Simulation summary

Within HSE06, KNa$_{2}$YBrCl$_{5}$ (space group No. 1) is found to have a calculated E$_{g}$ of 6.4 eV. W$_{2}$RuIr$_{4}$Cu(11$\bar{2}$0) surface (space group No. 156) (5.5 Å film) was studied in PBEsol, where its calculated E$_{g}$ equals 0.0 eV. Within HSE06, MgZn$_{2}$SSe$_{2}$(010) surface (space group No. 44) (10.0 Å film) is found to have a calculated E$_{g}$ of 3.1 eV. KRbCl$_{4}$F$_{2}$ (space group No. 123) was studied in PBEsol, where its calculated E$_{g}$ equals 2.2 eV. The (100) surface of NiCu2Al (space group I-4m2) (5.4 Å film) was studied in r2SCAN+rVV10, where its calculated E$_{g}$ equals 0.0 eV. Ba2Ag2Cu2Se3S (space group Cm) was studied in PBEsol, where its calculated E$_{g}$ equals 0.9 eV. NbWSnS$_{6}$ (space group No. 8) was studied in HSE06+D3(BJ), where its calculated E$_{g}$ equals 0.0 eV. Hf$_{2}$WTiC$_{4}$ (space group No. 160) was studied in r2SCAN+SOC, where its calculated E$_{g}$ equals 0.0 eV.